Computed values

When Hg3S2Se (#36) is calculated with PBEsol, the K_0 is 57 GPa.